r2SCAN meta-GGA predicts that Ga3N2Sb [No. 146] has a density of 5.622 g/cm^3, a mean distance to the closest neighbouring atom of 2.044 Å, a lattice parameter along the a axis of 6.163 Å, a unit cell dimension c of 19.34 Å and an average of the 4 shortest interatomic distances from the Sb site of 2.595 Å. GGA-PBEsol gives Pd2Cu13 [No. 2] ((001)-plane biaxial strain: -1.5%) a DOS within ~0.4 eV of E_F of 0.325 states/eV per atom, an E_strain of 3.454 meV/atom and an average in-plane stress (tensile positive) of -3.061 GPa. DFT-LDA gives HfZrNi2Au [No. 65] a theoretical E_gap of 0.00 eV. BEEF-vdW predicts that N (elemental nitrogen) [No. 15] (6 GPa) has a volume of 14.8 Å3/atom.